* CaSn₂ intermetallic [R3̄m], tin-site cadmium (Cd_Sn) (6-fold site), 1-in-16 replacement: r²SCAN ΔE_sub 0.3 eV
* Sc₃Ni₈In intermetallic [R3m], indium-site gallium (Ga_In), 1-in-4 replacement: SevenNet-l3i5 (machine-learned potential) ΔE_sub -0.2 eV
* Cd₃SbClI₂ [Pm], iodine-site bromine (Br_I) (2-fold site), 1-in-8 replacement: optB88-vdW ΔE_sub -0.2 eV
* Ti3VC2N2 [P4/mmm], W substituting for V, 1 in 4: r²SCAN ΔE_sub 1.3 eV
* rubidium gallium bismuth hydride (RbGaBiH) [P3m1], bismuth-site tin (Sn_Bi), 1-in-9 replacement: GGA-PBEsol (remark: doubtful) ΔE_sub 0.7 eV
* Sn2Ge3Si7 [Cm], As substituting for Ge (next to 2 Ge and 2 Si), 1 in 9: optB86b-vdW (remark: doubtful: it includes the strain energy of another functional's geometry) ΔE_sub 0.5 eV
* ordered Sc₀.₁₂₅Ga₀.₆₂₅Al₀.₂₅N [Cm], gallium-site silicon (Si_Ga) (site 5 of 5), 1-in-10 replacement: r2SCAN+rVV10 ΔE_sub 0.8 eV
* ordered Ba₀.₇₅Ca₀.₂₅Mg [P4/mmm], magnesium-site manganese (Mn_Mg) (9-fold site), 1-in-16 replacement: PET-OMat-S (machine-learned potential) ΔE_sub 1.3 eV
* Ir₂Ni₅Ga intermetallic [Fmmm], gallium-site aluminum (Al_Ga), 1-in-4 replacement: PET-MAD-S 1.6 (machine-learned potential) ΔE_sub -0.6 eV
* YRh4B4 [P42/nmc], Ga substituting for B, 1 in 16: SevenNet-0 (machine-learned potential) ΔE_sub -0.1 eV
* ordered Sr₀.₇₅Ca₀.₂₅Al₂ [Cm], strontium-site lanthanum (La_Sr) (next to 12 Al, 1 Ca and 3 Sr), 1-in-9 replacement: r²SCAN (remark: doubtful: it includes the strain energy of another functional's geometry) ΔE_sub -0.7 eV
* Y₈GeAs₄S₃ [R3̄m], arsenic-site aluminum (Al_As) (site 2 of 2), 1-in-8 replacement: GGA-PBEsol ΔE_sub 3.5 eV
* ZrSc₃Ge₂C₂ [P3m1], scandium-site magnesium (Mg_Sc) (site 1 of 3), 1-in-12 replacement: GGA-PBEsol (remark: doubtful) ΔE_sub 2.2 eV
* Pb5SnS3Se3 [Pmm2], P substituting for S (site 1 of 3), 1 in 12: GGA-PBEsol (remark: doubtful) ΔE_sub 1.3 eV
* AgBiF4 [I41md], Pb substituting for Bi, 1 in 4: r²SCAN ΔE_sub 1.0 eV
* Zr₄BTe₄ [C2/m], tellurium-site selenium (Se_Te) (4-fold site), 1-in-12 replacement: r2SCAN+SOC (remark: doubtful: it includes the strain energy of another functional's geometry) ΔE_sub -0.8 eV